{"formula": "Nb4CuSi", "sg": "P4/mcc", "xc": "r2SCAN", "ΔEf [eV/atom]": -0.3}
{"formula": "Fe2RhGa", "sg": "F-43m", "xc": "r2SCAN", "ΔEf [eV/atom]": -0.3}
{"formula": "MgTe3O8", "sg": "C2/c", "xc": "r2SCAN", "ΔEf [eV/atom]": -1.4}
{"formula": "La2Zn6Si3", "sg": "P-62m", "xc": "r2SCAN", "ΔEf [eV/atom]": -0.5}
{"formula": "LaIrC2", "sg": "Amm2", "xc": "r2SCAN", "ΔEf [eV/atom]": -0.4}
{"formula": "ThCuAsO", "sg": "P4/nmm", "xc": "r2SCAN", "ΔEf [eV/atom]": -2.1}
{"formula": "Ba2Rh2Sn3", "sg": "C2/m", "xc": "r2SCAN", "ΔEf [eV/atom]": -0.6}
{"formula": "RhIr2Sn4", "sg": "R-3m", "xc": "r2SCAN", "ΔEf [eV/atom]": -0.3}